We ran PBEsol ΔSCF on r2SCAN+rVV10 geometries on a surface Hf atom (bonded to 6 O, and to C of the adsorbate; 0.9 Å below the adsorbate-free surface's top heavy atom) beside intact adsorbed AlMe2Cl on clean monoclinic HfO2(-111) slab (coverage 0.76 per nm²) (remark: its lab check passed, but had no case like this; less sure for a transition metal in a compound) and found that its EB(Hf 4f7/2) − EB(substrate Hf 4f7/2) is 0.16 eV.
When a Hf atom (in C12H14Hf; bonded to 10 C, and to 2 O of the surface) of the adsorbed product of the step O-H* + O-Hf(MeCp)2(OMe)* → (O)2Hf(MeCp)2* + MeOH (earlier: Hf(MeCp)2Me(OMe) binds at O-H and loses Me as CH4) on non-crystalline SiO2 carrying 4.1 OH per nm² of surface (coverage 0.69 per nm²) is calculated with HSE06 ΔSCF on r2SCAN+rVV10 geometries (remark: not checked against measurements; one small patch, and a learned potential made the glass; the surface is metastable, as it has a lower form; the product may have lower forms; less sure for a transition metal in a compound), the core-level Hf 4f7/2 binding-energy shift (relative to Hf bonded to O and 11 C in gaseous Hf(MeCp)2Me(OMe)) is 1.18 eV.